compound, symmetry, case, functional, remark, result
rhombohedral CrCl3, R-3, "sheet, 2 layers", LAK, -, conduction band minimum below the vacuum level 4.88 eV
scheelite strontium tungstate(001) surface, I41/a, 8.9 Å film, WC, doubtful: it includes the strain energy of another functional's geometry, surface formation energy 0.54 J m-2